Computed values

reaction Rh(EtCp)(cod)* + O* → Rh(cyclo[CH2CH2CHCHCH2CHCHCH])(EtCp)* + OH* on Rh(111), cod: 1,5-cyclooctadiene / optB88-vdW//rev-vdW-DF2 (remark: this method puts whole depositions too far uphill) / ΔE<sub>rxn</sub> (species adsorbed separately): -1.33 eV
amorphous phase of Y<sub>2</sub>O<sub>3</sub>, reaction Y-O + H2O → Y-OH + H-O of one molecule with one Y-O bond, for cleavage of one 2.32 Å bond selected for a low transition-state energy, where the attacked Y has 6 O neighbors and the departing O has 3 Y neighbors, with angles of 96° and 131° to the bond at that O / r2SCAN+rVV10 (remark: this method missed its lab check on reaction energies; a learned potential made the glass; other bonds change too; the search is unsure in glasses with a metal; the molecule falls apart with no barrier) / energy of reaction from the separated gas molecule and glass, negative when energetically favored: -1.37 eV